Calculated properties

orthorhombic InVO4, H_i center, at the defect's most favorable μ limit; r2SCAN with HSE06 band edges; midgap formation energy: 0.03 eV
ordered In0.125Al0.875N (space group Cm), N_Al center, Wyckoff site 4b, x = 0.34, y = 0.25, z = 0.18, at equilibrium with the host's decomposition phases; r2SCAN with HSE06 band edges (remark: further charges may be stable); midgap formation energy: 6.55 eV
ordered Mg0.75Cd0.125Zn0.125O (space group P4/mmm), Al_Mg center, 1b site (0, 0, 0.5), under growth conditions most favorable to the defect; r2SCAN with HSE06 band edges; midgap formation energy: 1.26 eV
beta-CdP2 (space group P43212), O_P center, 8b site (0.02, 0.02, 0.63), under growth conditions most favorable to the defect; r2SCAN with HSE06 band edges (remark: further charges may be stable); midgap formation energy: 2.33 eV
delafossite CuGaO2 (space group R-3m), C_O center, at the defect's most favorable μ limit; r2SCAN with HSE06 band edges; midgap formation energy: 6.58 eV
Mg2TeSe (space group Cm), N on Se's site, site 2a at 0.18 0 0.05, in the growth that favours it most; r2SCAN+rVV10 with HSE06 band edges (remark: further charges may be stable); midgap formation energy: 1.16 eV
cubic Y2O3 (space group Ia-3), V_Y center, at (0, 0, 0) on Wyckoff site 8a, growth optimized to form this defect; r2SCAN with HSE06 band edges; midgap formation energy: 2.67 eV
ordered InAs0.5P0.5 (space group P-4m2), Cr_In center, at the defect's most favorable μ limit; r2SCAN+rVV10 with HSE06 band edges; midgap formation energy: 1.54 eV
wurtzite GaAs (space group P63mc), Ge_As center, at the defect's most favorable μ limit; r2SCAN with HSE06 band edges; midgap formation energy: 0.04 eV
moganite (SiO2), Si_i center, at the defect's most favorable μ limit; r2SCAN with HSE06 band edges (remark: further charges may be stable); midgap formation energy: 5.33 eV
3R-MoTe2, Nb_Mo center, at the defect's most favorable μ limit; r2SCAN+rVV10 with HSE06 band edges; midgap formation energy: -0.21 eV
Ba2GeTe2Se2 (space group P21/m), V_Se center, at the defect's most favorable μ limit; r2SCAN+rVV10 with HSE06 band edges (remark: further charges may be stable); midgap formation energy: 0.93 eV